Calculated properties

PBE+D3(BJ) predicts that a neutral vacant molybdenum site (site 1 of 2) in Mo3 Nb1 S8 in P-6m2 (pure-element reservoirs, 36-atom supercell) has a formation energy of 6.92 eV.

optB86b-vdW gives Mg3Al3Cd in Cm a calculated band gap of 0.00 eV.

DFT (PBE) predicts that Ag8 Cl10 Li1 Na1 in P-1 has a mean distance from Li to its 6 nearest neighbours of 2.684 Å.

SevenNet-0+D3(BJ) (machine-learned potential) predicts that the rutile GeO₂ (100) surface (8.9 Å thick film) has a surface energy of 1.17 J/m2.

r2SCAN+D4 predicts that a two-dimensional structure of Bi5 Sb1 Te9 has a formation energy of -0.20 eV/atom.

WC gives the Be1 Si1 Zr1 (11-20) surface in P6₃/mmc (9.3 Å thick film) a calculated band gap of 0.00 eV.

r2SCAN+D3(BJ) gives the (10-11) surface of In in R-3m (5.8 Å film) (remark: doubtful) a density of states within about 0.2 eV of the Fermi level of 0.623 states/eV per atom.

PET-MAD-S 1.6 (machine-learned potential) predicts that Mg1 Sc7 in P-6m2 has a bulk modulus of 46 GPa.

LAK gives Mo1 S2 Se2 Ta1 in P-6m2 (remark: doubtful) a density of states within about 0.4 eV of the Fermi level of 0.375 states/eV per atom.

hybrid DFT (HSE06) gives the Al2 N1 P1 (11-20) surface in R3m (6.9 Å thick film) an electron affinity of 3.53 eV.

DFT (PBE) predicts that the cubic CdTe (110) surface (7.0 Å thick film) has a surface energy of 0.23 J/m2.

DFT (PBEsol) predicts that a neutral vacant molybdenum site in Mo1 S1 Se3 W1 in P3m1 (referenced to the elemental phases, 24 atoms per supercell, biaxial ε∥ = -2% in (0001)) (remark: doubtful: it includes the strain energy of another functional's geometry) has a formation energy of 4.86 eV.

Experiment gives Al (Fm-3m) a mean surface energy of 1.08 J/m² (polycrystal). WC gives the (10-10) surface of hcp Al in P63/mmc (4.9 Å film) (remark: doubtful: it includes the strain energy of another functional's geometry) a surface energy of 0.86 J/m2.

DFT (PBE) predicts that the Co2 Ni1 Si6 (100) surface in I4/mmm (3.8 Å thick film) has a work function of 4.70 eV.

DFT (PBEsol) gives S2 Se1 Zn3 in P3m1 a calculated band gap of 1.51 eV.

SevenNet-0 (machine-learned potential) gives a neutral vacant magnesium site in Ge3 Mg8 Si1 in Pm-3m (pure-element reservoirs, 24-atom supercell) a formation energy of 1.29 eV.

DFT (PBEsol) gives neutral oxygen in an interstitial position in α-Ge₃N₄ (nitrogen-rich, 28 atoms/cell) a formation energy of 1.12 eV.

When the (110) surface of Fe (Im-3m) is measured, the work function is 5 eV (single crystal, (110) face). DFT (PBEsol) predicts that the alpha-Fe (110) surface (9.9 Å thick film) has a work function of 4.99 eV.

DFT (PBEsol) gives Bi4 O4 Se1 Te1 in Cmmm a transverse speed of sound in a polycrystal of 1.969 km/s and an elastic Debye temperature of 245.1 K.

DFT (PBEsol) gives Al substituting for Si in ZnSiO3 in R32 (25% Al) a lattice constant a of 4.923 Å, a lattice constant c of 12.95 Å, a mean distance from the doped site to its 6 nearest neighbours of 1.926 Å and a change in volume per atom of 1.337 %.

PET-MAD-S 1.6 (machine-learned potential) gives Cs2 Ge1 I6 Pb1 in P4/m an elastic Debye temperature of 123.8 K.

GFN1-xTB (tight binding) predicts that a substitutional boron impurity at the carbon site (site 2 of 5) in C5 Si4 Ti1 in R3m (1 out of 20) has a calculated gap between filled and empty levels of 0.000 eV.

DFT (PBEsol) predicts that a substitutional antimony impurity at the sulfur site in galena (PbS) (1 out of 16) (remark: doubtful: it includes the strain energy of another functional's geometry) has a substitution energy of 2.33 eV.

DFT (r2SCAN) predicts that P substituting for Si (site 1 of 5) in Ge3Si5 in P3m1 (under -3% of biaxial strain in the (0001) plane, 1 in 20) (remark: doubtful: it includes the strain energy of another functional's geometry) has a substitution energy of 0.38 eV.